DFT (r2SCAN) gives Sc3RuAl3Si2 (space group P-62m, No. 189) a minimum Al–Si interatomic distance of 2.57 Å, a minimum Ru–Al interatomic distance of 2.57 Å and a minimum Sc–Ru interatomic distance of 2.79 Å. DFT (r2SCAN) gives WPd6Al (space group P4/mmm, No. 123) an absorption cross section per particle volume (C_abs/V) for a small sphere immersed in water, 400 to 700 nm of 9.3 μm²/μm³ and an absorption cross section per particle volume (C_abs/V) for a small sphere immersed in water, 700 to 1350 nm of 2.9 μm²/μm³. DFT (r2SCAN) gives V12Ni (space group R-3m, No. 166) a volume of 13.5 Å³/atom. DFT (r2SCAN) gives Hf2CrPd (space group P4/mmm, No. 123) a Vzz at the Hf nucleus of 0.47 ×10²¹ V/m², an EFG asymmetry (Hf) of 0.00, a magnitude of CQ(Hf) of 38.2 MHz, a highest Hf NQR frequency of 8.19 MHz, a Vzz at the Cr nucleus of 3.05 ×10²¹ V/m² and an EFG asymmetry (Cr) of 0.00. DFT (r2SCAN) predicts that Sc2RuCu (space group P4/mmm, No. 123) has a minimum Sc–Ru interatomic distance of 2.75 Å and a minimum Sc–Cu interatomic distance of 2.83 Å. DFT (r2SCAN) predicts that NbPd4Pt4 (space group I4/mmm, No. 139) has a density of electronic states at εF of 0.95 per eV per atom. DFT (r2SCAN) gives La4Pd3Si (space group Pmm2, No. 25) an interband ε2 at 3 eV of 11 and an interband ε2 at 5 eV of 6.7. DFT (r2SCAN) gives Mg3Pd2AuGa3 (space group P-62m) a mean Bader atomic volume of magnesium of 5.9 Å3, a mean Bader atomic volume of palladium of 26.2 Å3, a mean Bader atomic volume of gold of 25.5 Å3 and a mean Bader atomic volume of gallium of 18.4 Å3.